We ran DD-RSH-CAM on Au on Mo's site in 3R-MoS2 in R3m and found that its dNN(Au–S) at q = 0 is 2.36 angstrom, its magnitude of the Au displacement from its lattice site for defect charge 0 is 0.50 angstrom, its dNN(Au–S) at q = -1 is 2.34 angstrom, its magnitude of the Au displacement from its lattice site for defect charge -1 is 0.57 angstrom, its dNN(Au–S) at q = -2 is 2.33 angstrom and its magnitude of the Au displacement from its lattice site for defect charge -2 is 0.60 angstrom.